Simulation summary

1. CdBi$_2$S$_4$ in R$\bar{3}$m, -0.75% uniaxial strain along [1-100]: PBEsol+D3(BJ) volume 22.7 Å^3/atom
2. MgCo$_4$Ga$_3$ in P4/mmm: MACE-MPA-0 (machine-learned potential) G$_{VRH}$ 75.37 GPa, Hill-averaged Young's modulus 193.2 GPa, elastic stiffness c11 267.1 GPa, elastic stiffness c12 64.45 GPa, elastic stiffness c13 116.3 GPa, elastic stiffness c33 199.9 GPa
3. SnTaVS$_6$ in P$\bar{3}$1m: DFT (LDA) (remark: not the ground state; doubtful: it includes the strain energy of another functional's geometry) energy relative to the ordered P312 structure 9.658 meV atom⁻¹
4. Mn$_4$NbPtC$_2$ in Immm: DFT (PBEsol) volume 10.4 Å^3/atom
5. MnTa$_3$B$_4$ in Pmm2: MACE-MPA-0 (machine-learned potential) (remark: without LO-TO splitting) ω$_{max}$(Γ) 622 cm^-1
6. TaPtS$_4$ in P2/m, at 2 GPa: HSE06+D3(BJ) mean density of states in a window of roughly ±0.2 eV centred on E$_F$ 0.432 states/eV per atom
7. Li3BiO4 in I-43m, on the lattice of Li3NbO4: DFT (r2SCAN) calculated bandgap 1.96 eV
8. MgHg$_2$Zn$_2$Se$_5$ in R3m: r2SCAN+rVV10 direction-averaged hole mass m$_h$ (harmonic mean) 0.173 mₑ
9. VSnPtSe$_6$ in Cm, spins ferromagnetic: mBEEF magnetic moment 0.16 μB per atom
10. Pt$_4$NiHg in P4/mmm: MACE-MPA-0 (machine-learned potential) G$_{VRH}$ 49.77 GPa, Hill-averaged Young's modulus 138.1 GPa, elastic stiffness c11 285.1 GPa, elastic stiffness c12 141.5 GPa, elastic stiffness c13 183.4 GPa, elastic stiffness c33 246.7 GPa
11. Zr2Pt2GaBi in I-42d, +2% biaxial strain in the (110) plane: hybrid DFT (HSE06) lattice parameter a 6.350 Å, c 12.89 Å, theoretical density 10.89 g/cc, ⟨d$_{NN}$⟩ 2.685 Å, minimum first-shell coordination distance d$_{min}$ of Zr 2.648 Å, longest center-to-vertex distance in the Zr coordination polyhedron 3.360 Å
12. MnTiVTe$_4$ in Cm: DFT (LDA) (remark: not the ground state) mean density of states in a window of roughly ±0.2 eV centred on E$_F$ 0.944 states/eV per atom, spin polarization near E$_F$ 27.72 %, largest local spin magnetic moment μ$_{spin}$ 3.074 μ_B
13. Fe3CoPd4 in P4/mmm: DFT (PBEsol) calculated bandgap 0.00 eV
14. CuZnHgBSe$_4$ in I$\bar{4}$, -0.5% uniaxial strain along [100]: DFT (r2SCAN) m$_e$* 0.09 mₑ
15. Fe3Sn4 in C2/m, at 4.5 GPa: DFT (PBEsol) mean density of states in a window of roughly ±0.4 eV centred on E$_F$ 0.699 states/eV per atom, largest local spin magnetic moment μ$_{spin}$ 1.998 μ_B
16. Sr$_2$Pd$_4$As$_3$Pb in P$\bar{4}$m2, -2.25% biaxial strain in the (110) plane: DFT (r2SCAN) volume 20.9 Å^3/atom
17. C$_8$H$_6$N$_2$O$_2$S$_4$ in P$\bar{1}$: EV93 direction-averaged hole mass m$_h$ (harmonic mean) 0.937 mₑ
18. Mn5Ni in P-62m: PET-OMat-S (machine-learned potential) heat of formation -0.03 eV atom⁻¹
19. L12 AgCu$_3$ in Pm$\bar{3}$m: PET-MAD-S 1.6 (machine-learned potential) softest optical mode frequency at q = 0 (negative if unstable) 128.2 cm^-1
20. SnSe$_2$ in Fd$\bar{3}$m: rSCAN heat of formation -0.41 eV atom⁻¹; vs experiment: SnSe2 (P-3m1): formation enthalpy = -121.34 kJ/mol
21. Kr in Im-3m: GW (G₀W₀@HSE06) calculated lowest direct bandgap 11.80 eV, median optical excitation energy 17.25 eV; vs experiment: Kr (solid, Fm-3m): band gap = 11.6 eV (single crystal)
22. TiSn$_3$Se$_8$, two-dimensional structure, +1.5% uniaxial strain in its plane, at right angles to a shortest lattice vector, other dimensions held: DFT (r2SCAN) VBM depth below vacuum 6.08 eV
23. MoCl$_4$ in C2/m: r2SCAN+rVV10 (remark: doubtful: the cells may be in different spin or electronic states, so their differences needn't come from the stated change) ⟨d$_{NN}$⟩ 2.344 Å, average Mo-site bond length (6 nearest neighbors) 2.382 Å
24. wurtzite MgTe in P6$_3$mc: MS0 calculated bandgap 3.30 eV; vs experiment: band gap = 3.49 eV (β, wurtzite, direct)